DFT results

Compound & System & Theory & Remark & Result \\
\hline
W(110) (clean surface) & reaction ZrCp(NMe2)3 → Zr(C5H5)(NMe2)2* + NMe2* (ZrCp(NMe2)3 = (cyclopentadienyl)tris(dimethylamido)zirconium) at a full inhibitor layer of butanethiol (bound by BuSH → C4H9S* + ½ H2; 6.1 per nm²), less one molecule per cell,, 1.48 nm² supercell, gas pressure 10 Pa & transition-state theory on r²SCAN+rVV10 & not checked against measurements; a surface atom is drawn up, over an unknown barrier; from a constrained structure, not a true saddle; the final products' energy is unknown; the reference layer relaxed to a lower form; with estimated vibrations & base-10 logarithm of the per-site net rate in s⁻¹ at 150 °C, assuming no competing reactions -73.6; base-10 logarithm of the per-site net rate in s⁻¹ at 250 °C, assuming no competing reactions -60.9; base-10 logarithm of the per-site net rate in s⁻¹ at 350 °C, assuming no competing reactions -52.1 \\
amorphous HfO₂ with adsorbed O-Ru(EtCp)* (OH density 6.7 per nm²) from the reaction of Ru(EtCp)(dmpd) with O-H* that releases dimethylpentadiene (Hdmpd) & reaction Ru(EtCp)* + H2 → RuH* + EtCpH, 1.19 nm² supercell & r²SCAN+rVV10 & not checked against measurements; from a constrained structure, not a true saddle; one patch of a glass that a learned potential made; the reference surface relaxed to a lower form & activation barrier from the adsorbed state 0.70 eV; transition-state energy referenced to the reactants at infinite separation 0.46 eV \\
amorphous SiO₂ with 4.1 OH per 100 Å² of surface & reaction O-H* + LaCp3 → O-La(C5H5)2* + CpH (LaCp3 = tris(cyclopentadienyl)lanthanum) at a full inhibitor layer of (dimethylamino)trimethylsilane (bound by SiMe3(NMe2) + H* → SiC3H9* + C2H7N; 2.8 per nm²), 1.45 nm² supercell, gas pressure 10 Pa & transition-state theory on rev-vdW-DF2//r²SCAN+rVV10 & not checked against measurements; a spectator ligand has slipped on or left its metal; one patch of a glass that a learned potential made; the slab has a lower form; with estimated vibrations & base-10 logarithm of the per-site net rate in s⁻¹ at 150 °C, assuming no competing reactions -27.8; base-10 logarithm of the per-site net rate in s⁻¹ at 250 °C, assuming no competing reactions -22.8; base-10 logarithm of the per-site net rate in s⁻¹ at 350 °C, assuming no competing reactions -19.4 \\
TiN(111), with a full layer of O in the places of the next N, and H on one O in three, carrying the product of O-H* + CoCp(CO)2 → O-Co(CO)2* + CpH & reaction Co(CO)2* + H2 → CoH(CO)2* + H* (with that H on an atom that held the fragment), 0.93 nm² supercell & r²SCAN+rVV10 & not checked against measurements; the precursor's own reaction is doubtful & transition-state energy referenced to the reactants at infinite separation 0.33 eV; final-state energy with products adsorbed, relative to reactants at infinite separation 0.29 eV \\